First-principles data

At the HSE06 hybrid DFT level, a (001) slab of cubic AgCo4Se8 (space group F-43m, No. 216) (10.0 Å film) shows a density of states N(E) averaged over approximately EF ± 0.2 eV of 0.347 states/eV per atom. According to TM, a (110) slab of monoclinic SeSnTe (space group C2/m, No. 12) (11.4 Å film) has a density of states N(E) averaged over approximately EF ± 0.2 eV of 0.335 states/eV per atom. At the DFT (PBEsol) level, a (010) slab of orthorhombic Ge2IrNi (space group Pmc21, No. 26) (11.9 Å film) shows a density of states N(E) averaged over approximately EF ± 0.2 eV of 0.348 states/eV per atom. According to HISS, tetragonal Co2Ga2Sr (space group P4/nmm, No. 129) has a density of states N(E) averaged over approximately EF ± 0.2 eV of 0.456 states/eV per atom. According to HSE06 hybrid DFT, tetragonal CS3Y4 (space group I4/mmm, No. 139) has a density of states N(E) averaged over approximately EF ± 0.2 eV of 0.261 states/eV per atom. At the DFT (PBEsol) level, a (11-20) slab of rhombohedral Co5NiRu (space group R3m, No. 160) (3.8 Å film) shows a density of states N(E) averaged over approximately EF ± 0.2 eV of 1.564 states/eV per atom, a spin polarisation near the Fermi level of -60.18 % and a largest local spin magnetic moment μ_spin of 1.937 μ_B. According to HSE06 hybrid DFT, a (11-20) slab of trigonal AgAl2Cu3 (space group P3m1, No. 156) (5.5 Å film) (remark: doubtful: the cells may differ in a second way, such as a distortion that only some of them made, so their differences needn't come from the stated change) has a density of states N(E) averaged over approximately EF ± 0.2 eV of 0.273 states/eV per atom. According to HSE12s, a (10-10) slab of hexagonal Ge2Ni6Si (space group P-62m, No. 189) (16.7 Å film) has a density of states N(E) averaged over approximately EF ± 0.2 eV of 0.277 states/eV per atom. At the vdW-DF2 level, a (100)-oriented film of Hf2IrSi2 (about 8 Å thick (on the ordered crystal's own axes)) shows a density of states N(E) averaged over approximately EF ± 0.2 eV of 0.713 states/eV per atom. According to HISS, tetragonal BiTaTi2 (space group P4/mmm, No. 123) has a density of states N(E) averaged over approximately EF ± 0.2 eV of 0.660 states/eV per atom and an average band velocity magnitude at EF of 3.921 10⁵ m/s. According to BLYP, a (11-20) slab of rhombohedral AlS2Sn (space group R-3m, No. 166) (5.2 Å film) has a density of states N(E) averaged over approximately EF ± 0.2 eV of 0.401 states/eV per atom. At the r2SCAN meta-GGA level, the (110) surface of BaLa2Zn3 (space group P4/mmm) (10.7 Å film) (remark: doubtful) shows a density of states N(E) averaged over approximately EF ± 0.2 eV of 0.780 states/eV per atom. At the r2SCAN+SOC level, a (10-10) slab of hexagonal Al3AuPt2Zr3 (space group P-62m, No. 189) (17.7 Å film) shows a density of states N(E) averaged over approximately EF ± 0.2 eV of 0.518 states/eV per atom. According to r2SCAN+SOC, a (010) slab of monoclinic La2PdZn (space group P21/m, No. 11) (9.2 Å film) has a density of states N(E) averaged over approximately EF ± 0.2 eV of 0.771 states/eV per atom. At the DFT (PBEsol) level, the (001) surface of W2Cr (space group Cmcm) (8.7 Å film) shows a density of states N(E) averaged over approximately EF ± 0.2 eV of 0.943 states/eV per atom. At the r2SCAN+rVV10 level, a (100) slab of tetragonal As2HfNi (space group P4/nmm, No. 129) (3.8 Å film) shows a density of states N(E) averaged over approximately EF ± 0.2 eV of 0.646 states/eV per atom.